r2SCAN+rVV10 run on Pd2TlTe3 (space group R-3m) finished: magnetic moment per atom = 0.00 μ_B/atom
the study of a defect (r2SCAN, against HSE06's band edges, with one trapped carrier's self-interaction removed) run on Zn3Li2S4 (space group P-4m2), P_S finished: defect formation energy at mid-gap under the most favorable growth conditions = 0.49 eV
r2SCAN+rVV10 run on OsY2Li (space group Fm-3m), (111) slab finished: electron work function = 2.79 eV
DFT (r2SCAN) run on LuSiCN (space group R-3m) finished: incompressibility = 174 GPa